| Crystal | Symmetry | Case | Functional | Remark | Result |
|---|---|---|---|---|---|
| ordered Sn₀.₇₅Si₀.₂₅O₂ | P2/m, monoclinic | - | DFT (PBEsol) | - | effective mass of electrons 0.22 m_0 |
| MgCd2S3 | Imm2 | on the lattice of MgCd2Se3 | DFT (PBEsol) | - | direction-averaged hole mass mh (harmonic mean) 0.422 m_0 |
| Mg₂AuAg | Fm-3m, cubic | (111) in-plane biaxial strain of +1.5% | PET-OMAD-S (machine-learned potential) | - | volume per atom 17.8 Å³ per atom |
| SnSSe | - | sheet | DFT (PBE) | doubtful | VBM depth below vacuum 6.00 eV |
| ScGa2AlN4 | Pm | - | DFT (PBEsol) | - | calculated E_gap 2.62 eV |
| ordered MgSe₀.₇₅Te₀.₂₅ | Cm, monoclinic | - | DFT (PBEsol) | - | volume per atom 27.8 Å³ per atom |
| Sr2SnS4 | Ama2 | - | HSE06@PBE | - | calculated E_gap 3.55 eV |
| ordered Al₀.₇₅Ga₀.₂₅As | P-43m, cubic | (111) in-plane biaxial strain of +3% | r2SCAN meta-GGA | - | effective mass of electrons 0.15 m_0 |